Simulation summary

Si(111) terminated with one H per outermost Si atom, etch step (*Si)3SiH + HF(g) + H2O(g) → (*Si)2SiHF + *SiH + H2O(g) (HF breaking the Si-Si back bond, with H2O as the proton's relay), 1.15 nm² cell | r2SCAN+rVV10 | Si-F distance at the transition state (a bond that the reaction forms): 1.78 Å | O-H distance at the transition state (a bond that the reaction forms): 0.99 Å | Si-H distance at the transition state (a bond that the reaction forms): 1.84 Å | F-H distance at the transition state (a bond that the reaction breaks): 1.66 Å | O-H distance at the transition state (a bond that the reaction breaks): 1.35 Å | Si-Si distance at the transition state (a bond that the reaction breaks): 2.58 Å
α-cristobalite SiO₂(101) slab terminated with F at an areal density of 4.9 nm⁻², etch step (*O)2SiF2 + HF(g) + NH3(g) → (*O)SiF3 + *OH + NH3(g) (HF breaking the Si-O back bond, with NH3 as the proton's relay; once the site has reacted with 1 HF), 1.63 nm² cell | r2SCAN+rVV10 (remark: the saddle covers only a later part of the step) | Si-F distance at the transition state (a bond that the reaction forms): 1.58 Å | N-H distance at the transition state (a bond that the reaction forms): 1.02 Å | O-H distance at the transition state (a bond that the reaction forms): 1.25 Å | F-H distance at the transition state (a bond that the reaction breaks): 3.63 Å | N-H distance at the transition state (a bond that the reaction breaks): 1.25 Å | Si-O distance at the transition state (a bond that the reaction breaks): 2.30 Å